Simulation summary

HSE06 ΔSCF on r²SCAN+rVV10 geometries predicts that a Zn atom (in C2H5Zn; bonded to C, and to O of the surface) of the adsorbed product of the step ZnEt2 → ZnEt* + Et* on bare wurtzite ZnO(10-10) (coverage 0.75 per nm²) (remark: not checked against measurements; the product may have lower forms) has a core-level Zn 2p3/2 binding-energy shift (relative to Zn bonded to 2 C in gaseous ZnEt2) of -0.75 eV.